C4H6N2S2Pb in Pmmn | r2SCAN+rVV10+SOC | direction-averaged hole mass mh (harmonic mean): 1.205 mₑ